Calculated properties

Within DFT (r2SCAN), orthorhombic Sr3Au3In8 (Immm) is found to have a bulk resistivity times mean free path along the axis where the product is largest of 27.5 ×10⁻¹⁶ Ω m². Within r²SCAN+rVV10 shifted to the HSE06 gap, tetragonal P4N4Br8 (P4_2/n) is found to have an ordinary refractive index at 589 nm of 1.90 and a refractive index at 589 nm for light polarized along c of 2.01. Measurements on P4N4Br8 (Pnma) find a refractive index of 1.72 (single crystal, least principal value). tetragonal Ni2ZnGa (P4/mmm) was studied in DFT (r2SCAN), where its reflectivity (450 nm) equals 37 %, its reflectivity (550 nm) equals 48 %, its reflectivity (633 nm) equals 54 % and its reflectivity (650 nm) equals 55 %. MoTeO6 (R-3) was studied in DFT (r2SCAN), where its energy above hull (E_hull) equals 56 meV/atom, its cohesive energy (E_coh) equals 4.56 eV/atom, its density equals 5.49 g/cc and its SOC-corrected formation energy equals -1.435 eV/atom.